First-principles data

Formula & Case & Functional & Remark & Q$_{Bader}$(Au), q = -2 [e] \\
\hline
2H-MoSe$_2$ & gold substitutional on molybdenum & r²SCAN+rVV10 & this charge state isn't settled & 0.05 \\